Computed values

[rev-vdW-DF2] dissociation of adsorbed CH3CH2OH into adsorbed CH2CH2OH and H on Ru(0001) with 1.3 preadsorbed ethylbenzene molecules per nm², 1.59 nm² cell, PhEt: ethylbenzene: C-H bond length in the transition state (breaking bond) = 1.50 Å, ν_imag of the transition state (magnitude, slab frozen) = 955 cm-1, net adsorbate charge at the transition state from Bader analysis = -0.19 e, zero-point vibrational energy correction to the forward reaction barrier = -0.16 eV